MS0 gives a Zn atom occupying a Pt lattice site (Zn$_{Pt}$) in La$_{2}$ScPt$_{2}$ (P4/mbm) (substituted fraction x = 1/12) a density of states within about 0.4 eV of the Fermi energy of 0.995 states/eV per atom.
MS-PBEl predicts that PdS (P63/mmc) has a density of states within about 0.4 eV of the Fermi energy of 0.554 states/eV per atom.
LDA predicts that PdCu$_{4}$ (I4/m) has a density of states within about 0.4 eV of the Fermi energy of 0.332 states/eV per atom.
PBEsol gives a neutral Al monovacancy (V$_{Al}$) in Ti$_{3}$Cu$_{2}$Al (P4/mmm) (supercell size: 24 atoms) a density of states within about 0.4 eV of the Fermi energy of 1.208 states/eV per atom.
PBEsol gives Bi substituting for Co in L10 CoPt (P4/mmm) (1 in 16) a density of states within about 0.4 eV of the Fermi energy of 1.124 states/eV per atom, a spin polarisation near the Fermi level of -60.14 % and a largest on-site spin moment of 1.935 μ_B.
optB88-vdW predicts that CoInSn (P4/mbm) has a density of states within about 0.4 eV of the Fermi energy of 0.685 states/eV per atom.
OFR2 predicts that ZrNbSnS6 (P3m1) has a density of states within about 0.4 eV of the Fermi energy of 0.270 states/eV per atom.
HSE06 predicts that Pd substituting for Pt in BaPt2Al2 (I4/mmm) (10% Pd) has a density of states within about 0.4 eV of the Fermi energy of 0.387 states/eV per atom.
LDA predicts that a Sc atom occupying a Ta lattice site (Sc$_{Ta}$) (site 1 of 2) in Ta$_{3}$NbW$_{4}$ (Pmmm) (Sc doping level: 16.7%) has a density of states within about 0.4 eV of the Fermi energy of 0.829 states/eV per atom.
optB88-vdW predicts that Cl substituting for N (4-fold site) in SrHf2N3 (C2/m) (1 in 15) has a density of states within about 0.4 eV of the Fermi energy of 0.251 states/eV per atom.
HSE06 gives NbRh (Pmma) a density of states within about 0.4 eV of the Fermi energy of 0.698 states/eV per atom.
BEEF-vdW predicts that a Sn atom occupying an In lattice site (Sn$_{In}$) in LaCuIn (P31m) (substituted fraction x = 1/9) has a density of states within about 0.4 eV of the Fermi energy of 0.689 states/eV per atom.
r²SCAN+SOC gives Sr$_{3}$Si$_{5}$ (P31m) a density of states within about 0.4 eV of the Fermi energy of 0.290 states/eV per atom.
r²SCAN+SOC gives a Nb atom occupying a U lattice site (Nb$_{U}$) in AlB2-type UB$_{2}$ (substituted fraction x = 1/12) a density of states within about 0.4 eV of the Fermi energy of 0.938 states/eV per atom.
r²SCAN-L predicts that neutral antisite Ba on the Nb sublattice (Ba$_{Nb}$) in Ba$_{3}$Nb$_{4}$O$_{12}$ (Im-3m) (supercell size: 38 atoms) has a density of states within about 0.4 eV of the Fermi energy of 0.082 states/eV per atom.
r²SCAN+D3(BJ)-ATM predicts that a neutral N interstitial in Zr6RhAs2 (P31m) (27-atom cell) has a density of states within about 0.4 eV of the Fermi energy of 0.615 states/eV per atom.